Q: What does SCAN+rVV10 give for a (110)-oriented MgHfPt2Sb2 surface (I-42d, no. 122) (slab thickness = 8.9 Å) (remark: doubtful: it includes the strain energy of another functional's geometry)?
A: The surface energy is 1.61 J/m².

Q: What does r²SCAN+D3(BJ) give for a (001)-oriented VMo11 surface (Immm, no. 71) (slab thickness = 19.8 Å)?
A: The surface energy is 3.53 J/m².

Q: What does BEEF-vdW give for the (100) surface of MgIn2Ga2 (P4/mbm) (7.2 Å film) (remark: doubtful: it includes the strain energy of another functional's geometry)?
A: The surface energy is 0.51 J/m².

Task: estimate the DFT (LDA) result for a (001)-oriented CoAl12 surface (Im-3, no. 204) (slab thickness = 3.7 Å) (remark: doubtful: it includes the strain energy of another functional's geometry).
Answer: surface energy 1.23 J/m²

In experiments on Ag (Fm-3m), the mean surface energy is 1.13 J/m² (solid-vapor interface).
Q: What does DFT (PBEsol) give for a (10-11)-oriented 4H-silver surface (P63/mmc, no. 194) (slab thickness = 4.2 Å)?
A: The surface energy is 1.07 J/m².

Task: estimate the AM05 result for a (010)-oriented Ta2Mo2C3 surface (C2/m, no. 12) (slab thickness = 4.6 Å) (remark: doubtful: it includes the strain energy of another functional's geometry).
Answer: surface energy 3.50 J/m²

Task: estimate the OFR2 result for a (100)-oriented IrPtNi2Al4 surface (I4mm, no. 107) (slab thickness = 10.1 Å) (remark: doubtful: it includes the strain energy of another functional's geometry).
Answer: surface energy 1.65 J/m²

Task: estimate the vdW-DF-cx result for the (100) surface of Ni3GeSe4 (I-42m) (8.1 Å film) (remark: doubtful: it includes the strain energy of another functional's geometry).
Answer: surface energy 0.72 J/m²

Q: What does hybrid DFT (HSE06) give for a (010)-oriented ordered ZnS0.25Se0.75 surface (Cm, no. 8) (slab thickness = 5.9 Å)?
A: The surface energy is 0.41 J/m².

Task: estimate the hybrid DFT (HSE06) result for the (110) surface of Co5GaAl4 (P4/mmm) (8.0 Å film) (remark: doubtful: it includes the strain energy of another functional's geometry).
Answer: surface energy 2.37 J/m²

Task: estimate the DFT (r2SCAN) result for a (001)-oriented CsAuSe3 surface (C2/c, no. 15) (slab thickness = 7.1 Å).
Answer: surface energy 0.12 J/m²

Task: estimate the PET-OMat-S (machine-learned potential) result for the (100) surface of NaAcPb2S4 (I4/mmm) (11.8 Å film).
Answer: surface energy 0.24 J/m²

Q: What does hybrid DFT (HSE06) give for the (001) surface of BaMg2Au (Cmcm) (8.4 Å film) (remark: doubtful: it includes the strain energy of another functional's geometry)?
A: The surface energy is 0.66 J/m².

In experiments on CdO (Fm-3m), the mean surface energy is 0.5 J/m² (rough surface enthalpy from heat of dissolution of powder, heat of solution calorimetry).
Q: What does SevenNet-l3i5 (machine-learned potential) give for a (11-20)-oriented wurtzite cadmium oxide surface (slab thickness = 3.6 Å)?
A: The surface energy is 0.63 J/m².

Q: What does HISS give for the (10-10) surface of La6ZnBi2 (P-62m) (7.5 Å film) (remark: doubtful: it includes the strain energy of another functional's geometry)?
A: The surface energy is 0.79 J/m².

Q: What does SOGGA give for a (100)-oriented Cs2AgCuBr6 surface (I4/mmm, no. 139) (slab thickness = 14.8 Å) (remark: doubtful: it includes the strain energy of another functional's geometry)?
A: The surface energy is 0.14 J/m².

Q: What does DFT (LDA) give for the (11-20) surface of Mg2PtSn (P63/mmc) (11.5 Å film) (remark: doubtful: it includes the strain energy of another functional's geometry)?
A: The surface energy is 1.01 J/m².

Q: What does PET-MAD-S 1.6 (machine-learned potential) give for the (10-10) surface of LiRhSe2 (P-3m1) (13.0 Å film)?
A: The surface energy is 0.79 J/m².

Task: estimate the r²SCAN+SOC result for a (110)-oriented Ta2WMo3N4 surface (P4mm, no. 99) (slab thickness = 4.2 Å) (remark: doubtful: it includes the strain energy of another functional's geometry).
Answer: surface energy 2.18 J/m²

Q: What does AM05 give for a (11-20)-oriented Co3Cu surface (R-3m, no. 166) (slab thickness = 4.9 Å) (remark: doubtful: it includes the strain energy of another functional's geometry)?
A: The surface energy is 2.90 J/m².

Q: What does DFT (PBEsol) give for the (001) surface of Sr8Ag (I4/mmm) (4.4 Å film)?
A: The surface energy is 0.40 J/m².

Q: What does hybrid DFT (HSE06) give for a (110)-oriented CaAg2In surface (Fm-3m, no. 225) (slab thickness = 4.9 Å) (remark: doubtful: it includes the strain energy of another functional's geometry)?
A: The surface energy is 0.61 J/m².

Q: What does DFT (PBEsol) give for a (110)-oriented TaCo2Ga surface (Fm-3m, no. 225) (slab thickness = 6.2 Å)?
A: The surface energy is 2.27 J/m².

Task: estimate the MACE-MPA-0 (machine-learned potential) result for a (001)-oriented CaAuIn2 surface (Cmcm, no. 63) (slab thickness = 11.3 Å).
Answer: surface energy 0.71 J/m²

Q: What does hybrid DFT (HSE06) give for the (100) surface of TiIr2 (Cmmm) (7.7 Å film) (remark: doubtful: it includes the strain energy of another functional's geometry)?
A: The surface energy is 3.32 J/m².

Q: What does hybrid DFT (HSE06) give for a (110)-oriented YScCu surface (I4mm, no. 107) (slab thickness = 14.1 Å) (remark: doubtful: it includes the strain energy of another functional's geometry)?
A: The surface energy is 1.09 J/m².

Q: What does DFT (PBEsol) give for a (010)-oriented VRuO3 surface (P-1, no. 2) (slab thickness = 8.5 Å) (remark: doubtful)?
A: The surface energy is 1.35 J/m².

Task: estimate the hybrid DFT (HSE06) result for a (110)-oriented Ti3Ru2 surface (P4/mmm, no. 123) (slab thickness = 8.6 Å) (remark: doubtful: it includes the strain energy of another functional's geometry).
Answer: surface energy 2.63 J/m²

Task: estimate the HISS result for a (100)-oriented Pd4Cu5 surface (I4/mmm, no. 139) (slab thickness = 8.0 Å) (remark: doubtful: it includes the strain energy of another functional's geometry).
Answer: surface energy 1.52 J/m²

Task: estimate the PET-OMat-S (machine-learned potential) result for a (001)-oriented LaRhSi2 surface (Cmcm, no. 63) (slab thickness = 8.4 Å).
Answer: surface energy 1.14 J/m²

Q: What does DFT (PBEsol) give for the (110) surface of AuO (P21/c) (10.9 Å film)?
A: The surface energy is 1.02 J/m².

Task: estimate the HISS result for the (100) surface of GaAl4PSb4 (Imm2) (8.5 Å film) (remark: doubtful: it includes the strain energy of another functional's geometry).
Answer: surface energy 0.66 J/m²